First-principles data

CZTS [P-42m] / r2SCAN + SOC (remark: The undoped crystal's own electrons and holes change the coefficient by 10 μV/K or more up to 10¹⁸ per cm³ at 300 K, up to 10²⁰ at 600 K and up to 10²⁰ at 900 K, and the second set's often at heavier doping and lower temperature too. Those values, of which some even have their sign reversed, hang on the gap, and on giving electrons and holes the same relaxation time. r2SCAN usually makes a gap too narrow. HSE06 gives these bands a gap of 0.98 eV) / σ/τ at zero doping and T = 300 K: 0.044 ×10¹⁸ per Ω m s / σ/τ at zero doping and T = 600 K: 0.80 ×10¹⁸ per Ω m s / σ/τ at zero doping and T = 900 K: 2.8 ×10¹⁸ per Ω m s
SrSi2B2O8 [Pnma] / DFT-r2SCAN / high-frequency edge of the phonon DOS: 1217 1/cm / highest LO phonon frequency at Γ: 1217 1/cm / mean vibrational frequency: 575 1/cm / first-moment Debye temperature: 1103 K / largest gap in the phonon spectrum: 14 1/cm / phonon zero-point energy EZP: 107.0 meV atom⁻¹
AgAlGeS4 [I-4], calculated at 600 K / DFT-r2SCAN / κL,a: 1.1 W m⁻¹ K⁻¹ / lattice thermal conductivity along [010]: 1.1 W m⁻¹ K⁻¹ / κph ∥ c: 1.2 W m⁻¹ K⁻¹
alpha-sodium disulfide, holes / HSE06 + SOC / thermopower at room temperature for a doping level of 1e+18 cm⁻³: 561 uV/K / thermopower at room temperature for a doping level of 1e+19 cm⁻³: 366 uV/K / thermopower at room temperature for a doping level of 1e+20 cm⁻³: 194 uV/K / thermopower at room temperature for a doping level of 1e+21 cm⁻³: 72 uV/K
half-Heusler TiIrSb [F-43m], holes / r2SCAN + SOC (remark: The undoped crystal's own electrons and holes change the coefficient by 10 μV/K or more up to 10¹⁹ per cm³ at 900 K, and the second set's often at heavier doping and lower temperature too. Those values hang on the gap, and on giving electrons and holes the same relaxation time. HSE06 gives these bands a gap of 1.59 eV) / thermopower at room temperature for a doping level of 1e+18 cm⁻³: 562 uV/K / thermopower at room temperature for a doping level of 1e+19 cm⁻³: 365 uV/K / thermopower at room temperature for a doping level of 1e+20 cm⁻³: 181 uV/K / thermopower at room temperature for a doping level of 1e+21 cm⁻³: 65 uV/K
MgBeSn2As4 [I-4], conduction electrons / HSE06 + SOC / peak thermoelectric power factor per relaxation time at room temperature for a thermopower magnitude of 100 μV/K or more: 5.4 ×10¹⁰ W/(m K² s) / peak thermoelectric power factor per relaxation time at 600 K for a thermopower magnitude of 100 μV/K or more: 17 ×10¹⁰ W/(m K² s)
Sr2ZnBiP [P21/m] / r2SCAN+rVV10 and r2SCAN / effective LO phonon energy ħω_LO: 21 meV
AgSc(SO4)2 [C2/m] / DFT-r2SCAN / high-frequency dielectric constant: 2.87 / ionic contribution to the dielectric constant: 6.96 / real part of the refractive index: 1.69 / double refraction: 0.037 / R (below Eg): 0.066 / optical polarizability: 15.1 Å³ per formula unit